First-principles data

Calculations on a surface Al atom (bonded to 3 O, and to I of the adsorbate; 0.4 Å above the adsorbate-free surface's top heavy atom; one of 3 alike) beside intact adsorbed HfI4 on clean (0001) face of Al2O3 in the alpha phase (adsorbed at an areal density of 0.73/nm²) with r2SCAN on r2SCAN+rVV10 geometries (remark: at best metastable, as a reacted form is lower) yield a Bader effective charge of aluminum in the ground state of 2.43 e, a final-state partial charge on Al from Bader analysis, including the charge of the core hole of 2.63 e and a peak-to-peak variation of the initial-state aluminum 2p3/2 shift among like atoms of 0.13 eV.